According to HSE, Ge on Si's site near the interface of amorphous SiO2 on amorphous InGaZnO4 (0.2 Å into the amorphous SiO2 from interface 2, at a site bonded to 4 O) (remark: one site in one model) has a total spin moment in charge state 0 of 0.00 μ_B, a nearest-neighbor distance of the Ge atom, to O, charge state 0 of 1.721 Å and a Q(Ge) from IAO analysis, charge state 0 of 1.63 e.
At the RPBE level, AlN (aluminum nitride) (F-43m) (stretched along [100], otherwise unconstrained) (remark: past the first instability in r2SCAN) shows a Cauchy stress at 22.5% tensile strain of 56.3 GPa, a Cauchy stress at 25% tensile strain of 62.0 GPa, a Cauchy stress at 27.5% tensile strain of 67.2 GPa, a Cauchy stress at 30% tensile strain of 71.7 GPa, a Cauchy stress at 32.5% tensile strain of 75.4 GPa and a Cauchy stress at 35% tensile strain of 78.3 GPa.
At the r2SCAN + one-dimensional multiphonon theory with HSE06 coupling level, F on O's site next to a vacancy of O in alpha-quartz SiO2 (P3221) (net spin 1 μB at charge 0 and 0 μB at charge -1, in a metastable form at charge -1) (remark: such values missed their lab check badly, and real capture can be far faster) shows an electron-capture cross section of the 0 charge state at room temperature, direct multiphonon process of 3.2e-16 cm².
At the G0W0@ωB97X-D3(BJ)//ωB97X-D3(BJ) level, gaseous Se(SiMe3)Cl (name: chloro(trimethylsilyl)selenium) (remark: not checked against measurements) shows an ionisation energy of occupied level 11, counted from the highest, degenerate levels grouped of 20.9 eV, an ionisation energy of occupied level 12, counted from the highest, degenerate levels grouped of 22.4 eV, an ionisation energy of occupied level 13, counted from the highest, degenerate levels grouped of 23.4 eV and an ionisation energy of occupied level 14, counted from the highest, degenerate levels grouped of 25.6 eV.
At the r2SCAN on r2SCAN+rVV10 geometries level, a Cl atom (bonded to 2 Hf of the surface) of reacted SOCl2 (split into ClOS (on Hf and O) and Cl (on Hf)) on clean m-HfO2(-111) (at a coverage of 0.76/nm²) (remark: other products may be lower) shows a ground-state QTAIM charge of Cl of -0.67 e, a Bader charge on Cl in the core-hole state, including the charge of the hole of 0.02 e and an adsorbate Bader electron gain in the core-hole state (overstates charge transfer) of 0.24.
At the r2SCAN+rVV10 level, a free-standing (112) film of 8 cation layers cut from tetragonal (P42/nmc) Hf0.5Zr0.5O2 (indexed on a 3.6 × 3.6 × 5.2 Å cell, Hf and Zr in alternate planes, with 2 H2O taken up on each face per 37 Å² cell) (remark: not checked against measurements; it may have no barrier to the lower form; sensitive to the arrangement of H; only metastable) shows a cation interlayer relaxation Δd_1,2 vs. bulk (counted from the higher-E_vac surface) of -6.5 %, a cation interlayer relaxation Δd_2,3 vs. bulk (counted from the higher-E_vac surface) of 5.6 %, a cation interlayer relaxation Δd_3,4 vs. bulk (counted from the higher-E_vac surface) of -1.3 %, a cation interlayer relaxation Δd_4,5 vs. bulk (counted from the higher-E_vac surface) of 1.0 %, a cation interlayer relaxation Δd_5,6 vs. bulk (counted from the higher-E_vac surface) of -0.5 % and a cation interlayer relaxation Δd_6,7 vs. bulk (counted from the higher-E_vac surface) of 4.3 %.
According to GGA-PBEsol, interstitial La in α-quartz GeO2 (P3121) (in the lowest form on its migration path) (remark: a rival form or path lies close; depends on the cell's size; not checked against measurements) has a lowest principal value of the elastic dipole tensor for q = +3, E_F = E_VBM (positive = expansive) of -0.6 eV, an intermediate principal double-force moment of the defect (elastic dipole, positive = expansive), charge +3, Fermi level at the top of the valence band of 5.6 eV and a largest principal elastic dipole component, q = +3, Fermi level referenced to and set at the VBM (positive sign for lattice dilation) of 11.6 eV.
According to RPBE//rev-vdW-DF2, Al(acac)(CH3) adsorbed on Al-terminated Ni2Al3(10-11) (acac: acetylacetonate) (remark: the same calculation in rev-vdW-DF2 missed its lab check) has a formation energy referenced to solid Al and gas-phase CH4, H2O and H2 of 4.30 eV.
According to DD-PBE0 on HSE06 geometries, an O vacancy next to a La-for-Zr substitution in zircon (ZrSiO4) (charge +2, spin 1/2, about C1 symmetry, nucleus: Zr with 8 O at 2.05 to 2.31 Å, 2.12 Å from the atom with the most spin) (remark: the defect's images may have set the spin's place; the isotropic part is numerically unsure by about 3 MHz; the isotropic part lacks core polarization) has an a_iso(⁹¹Zr) of 10.9 MHz.
At the LC-ωPBE-D3(BJ)/SMD//B3LYP-D4 level, the aqueous cleavage of the Si-O bond of Si(OH)3-OGe(OH)3 (a cluster model of SiGe's oxide) by water (helped by NH3) (3 further explicit waters, etchant at 1 mol/L, associative path) (remark: this method missed its lab check) shows a ΔG‡ at 25 °C (maximum rise in G from the reactants or any prior minimum) of 58.2 kJ mol⁻¹ and a log10 of the reaction rate per bond in 1/s from the Eyring equation at 25 °C with 1 M etchant of 2.6.
According to PBEsol on HSE06 geometries, a Ti-for-Zr substitution next to a F-for-O substitution in monoclinic zirconia (P21/c) (charge 0, spin 1/2, on the O site with 3 Zr at a mean 2.09 Å, about C1 symmetry, nucleus: O with 1 Ti at 2.08 Å and 3 Zr at 2.14 to 2.24 Å, 2.08 Å from the atom with the most spin) has an isotropic ¹⁷O HFCC of 2.52 MHz, an electron–nuclear dipolar coupling constant T for ¹⁷O (A∥ = A_iso + 2T) of -3.59 MHz and an integrated spin magnetization in the atom's Voronoi volume of 0.025 electrons.
According to HSE06 (partly with r2SCAN force constants) + T-matrix and Boltzmann transport, a Se-for-O substitution in cubic indium oxide (q = +4, Se relaxed off-site to a vacancy–interstitial-like geometry, no electron–phonon scattering, defect density 1e20 cm⁻³) (remark: the same calculation in r2SCAN missed its lab check on dopants that give free carriers; the defect's scattering is probably a little low) has a reduction in lattice thermal conductivity at room temperature of 50 % and a Δ(1/κ) at room temperature of 78 m K/kW.